Calculated properties

1. amorphous InGaZnO4, Zn atom (bonded to 4 O; 2.43 Å from the defect) at interstitial H (charge -1; as a hydroxyl; nearest metals Zn at 2.4 Å, Ga at 2.6 Å, In at 2.6 Å, In at 2.9 Å and Zn at 3.2 Å): HSE06 on r2SCAN geometries (remark: such values missed their lab check; a learned potential made the glass; it may ionize in a larger cell; metals trap two of the electrons, and in HSE06 such forms are almost never as stable as charge +1; includes a lasting rearrangement of the glass) ⁶⁷Zn quadrupole coupling C_Q (eQV_zz/h) -23.7 MHz